Computed values

the BaPt₅Si₂ (1 1 0) surface [Immm, orthorhombic] was studied in DFT-r2SCAN (remark: perhaps lowered by a distortion), where its E_surf equals 1.0 J m⁻².
Within DFT-r2SCAN, the (103) surface of CeGa2Al2 [I4/mmm] is found to have an E_surf of 0.9 J m⁻².
Within DFT-r2SCAN, the (101) surface of CaNb2O6 [P21/c] is found to have an E_surf of 1.1 J m⁻².
Within DFT-r2SCAN, the (11-20) surface of Zr7Co3 [P63mc] (no spin) is found to have an E_surf of 1.8 J m⁻².
the Sillén-type BaBiO₂Br (0 1 0) surface was studied in r²SCAN+rVV10, where its E_surf equals 0.4 J m⁻².
Within DFT-r2SCAN, the Mg₂Si₅N₈ (1 0 -1) surface [Cc, monoclinic] (remark: may be polar) is found to have an E_surf of 2.4 J m⁻².
Within DFT-r2SCAN, the Ag₁₆Al₁₅SbTe₈Se₂₄ (1 1 2) surface [P1, triclinic] is found to have an E_surf of 0.3 J m⁻².
the ScRu₂Sb (1 1 1) surface [Fm-3m, cubic] was studied in DFT-r2SCAN, where its E_surf equals 2.3 J m⁻².
Within DFT-r2SCAN, the Y₂Pt₃Cu (01-12) surface [R-3m, rhombohedral] is found to have an E_surf of 1.5 J m⁻².
Within DFT-r2SCAN, the (041) surface of BaPd5Sn3 [Cmcm] is found to have an E_surf of 1.0 J m⁻².
Within DFT-r2SCAN, the (131) surface of YSc5N6 [C2/m] is found to have an E_surf of 1.3 J m⁻².
the Ga₂SiSe (1 1 0) surface [I-42d, tetragonal] was studied in DFT-r2SCAN, where its E_surf equals 0.7 J m⁻².